First-principles data

r2SCAN+rVV10 predicts that wurtzite-type Al<sub>0.75</sub>Sc<sub>0.25</sub>N containing 2.08 at.% substitutional arsenic on an anion basis (relaxed lattice parameters and positions (zero stress), one Al<sub>36</sub>Sc<sub>12</sub>N<sub>47</sub>As SQS, no configurational averaging) has a mean Born effective charge of As (perpendicular to c) of -1.61 e and a mean Born effective charge of As (along c) of -2.64 e.
r2SCAN+rVV10 predicts that the band of the Hf-N stretch of N bonded to two C and Hf (mixed with the skeletal bend at N bonded to two C and Hf; the lower in wavenumber of 2 such; one mode per cell) at the reacting site before the step O-H* + O-Hf(C5H5)(NMe2)2* → (O)2Hf(C5H5)(NMe2)* + HNMe2 (earlier: HfCp(NMe2)3 binds at O-H and loses NMe2 as HNMe2) on a-SiO<sub>2</sub> surface at a coverage of 4.1 OH/nm² (1.5 nm² surface cell) (remark: not checked against measurements; one small patch, and a learned potential made the glass) has an infrared intensity (per cell, field normal to the surface) of 1.4 km/mol.
DFT-HSE06 predicts that a vacancy of As next to a vacancy of B in cubic BAs in F-43m (in its lowest form at each charge) (remark: a charge isn't stable at this strain; not checked against measurements) has a change in formation energy at -2% biaxial strain in the (001) plane in the most favourable orientation (charge +1, Fermi level at the valence band top) of 35 meV and a change in formation energy at -1% strain under uniaxial stress along [110] in the most favourable orientation (charge +1, Fermi level at the valence band top) of 48 meV.
DFT-HSE06 gives H_i near the Si<sub>3</sub>N<sub>4</sub>/Al<sub>0.25</sub>Ga<sub>0.75</sub>N interface, both polar faces of Al<sub>0.25</sub>Ga<sub>0.75</sub>N (1.7 Å into the amorphous Si3N4 from interface 1, the metal face, (0001), of Al0.25Ga0.75N against Si3N4, bonded to 1 N at charge +1, bonded to 1 Ga at charge -1) (remark: one site in one model; a metastable level; the H stays a proton, with its electrons on the stack's own atoms; this method missed its lab check; includes rebonding) a vertical level above valence band of Al0.25Ga0.75N (charge 0 to -1) of 4.05 eV, a relaxation energy after the vertical transition (charge 0 to -1) of 1.33 eV and a mass-weighted displacement ΔQ between the charge states (0/-1) of 2.7 amu^½ Å.
DFT-HSE06 predicts that interstitial H in amorphous In-Ga-Zn oxide (In:Ga:Zn = 2:3:1) (mean over sites) (remark: a learned potential made the glass; not checked against measurements; leaves out levels buried in the valence band, so may be too shallow; some of its traps are shallow in r2SCAN, and may ionise in a larger cell) has a filled Kohn-Sham defect level relative to the conduction band minimum (charge -1, as a hydroxyl beside two trapped electrons) of -1.01 eV.
r2SCAN+rVV10 gives wz-AlN with a cation-site Sc concentration of 16.7% ((0001)-oriented film at +3% biaxial strain, single Al<sub>40</sub>Sc<sub>8</sub>N<sub>48</sub> special quasirandom structure) a mean Bader charge of Al of 2.49 e, a mean Bader charge of Sc of 1.90 e and a mean Bader charge of N of -2.40 e.
PBEsol on r2SCAN+rVV10 geometries predicts that an isolated slab with 2 metal-atom layers built from bulk ferroelectric Pca21 ZrO<sub>2</sub> in the (100) orientation (polar axis along c, in-plane lattice parameters relaxed, areas refer to the as-cut cell, clean surfaces) (remark: not checked against measurements; the film left that phase as it relaxed, and what it became depends on the search) has an excess energy per surface area (mean of both faces, relative to the crystal) of 0.731 J/m², an energy relative to the bulk monoclinic (P21/c) phase of 639.3 meV per cation and a magnitude of the difference between its faces' vacuum levels of 0.00 eV.
r2SCAN ΔSCF on r2SCAN+rVV10 geometries predicts that a C atom (bonded to N and 2 C; 3.3 Å above the adsorbate-free surface's top heavy atom) of intact adsorbed benzotriazole on bare TiN(100) (coverage 0.86 per nm²) (remark: not checked against measurements) has a core-level C 1s binding-energy shift (relative to C bonded to N and 2 C in gaseous benzotriazole, 1.38, 1.40 and 1.41 Å from its heavy neighbours, after adding the adsorbate-free surface's work function) of -2.41 eV, an initial-state part of the C 1s shift (relative to C bonded to N and 2 C in gaseous benzotriazole, 1.38, 1.40 and 1.41 Å from its heavy neighbours, after adding the adsorbate-free surface's work function) of 0.10 eV and a final-state (screening) part of the C 1s shift (relative to C bonded to N and 2 C in gaseous benzotriazole, 1.38, 1.40 and 1.41 Å from its heavy neighbours, after adding the adsorbate-free surface's work function) of -2.51 eV.
HSE06 on r2SCAN geometries gives a Zn atom (bonded to 4 O at 1.96 to 2.07 Å) in low-density non-crystalline InGaZnO<sub>4</sub> (mass density 5.53 g/cm³) (defect-free, melt-quenched sample 5) (remark: such values missed their lab check; a learned potential made the glass) a quadrupole coupling C_Q of ⁶⁷Zn of 41.4 MHz.
harmonic transition-state theory on rev-vdW-DF2 gives the reaction CHCHCHCHCH* → CHCHCCHCH* + H* on Si-terminated C49-TiSi2(021) (axes a < c < b) (remark: this method missed its lab check on barriers; the barrier may be too low, as DFT didn't follow the whole path) a log10 of the forward rate constant in s⁻¹ (200 °C) of 11.8, a log10 of the forward rate constant in s⁻¹ (300 °C) of 12.0, a log10 of the forward rate constant in s⁻¹ (400 °C) of 12.1 and a log10 of the backward rate constant in s⁻¹ (300 °C, per site at unit coverages) of 2.9.
r2SCAN+rVV10 gives a full inhibitor layer of methanethiol (bound by MeSH → CH3S* + ½ H2) on bare Cu(111) surface (inhibitor coverage 6.1 nm⁻² (molecules), 1.48 nm² cell) a mean length of the S-Cu bonds to the surface of 2.31 Å, a mean Bader charge of a molecule's largest adsorbed fragment of -0.40 e and a change in the cell's dipole moment from the uninhibited surface (positive if its positive end points outward) of 1.31 e Å.
HSE06 (partly with r2SCAN force constants) + T-matrix and Boltzmann transport predicts that a Ru atom occupying an In lattice site in InP (net charge +1 per defect, number density 1 x 10^20/cm^3, scattering by free charge carriers excluded) (remark: the same calculation in r2SCAN missed its lab check on dopants that give free carriers; the defect's scattering is probably a little low; from a small supercell, whose images affect the defect strongly) has a reduction of the lattice thermal conductivity at 300 K of 46 % and an added thermal resistivity at 300 K of 12 m K/kW.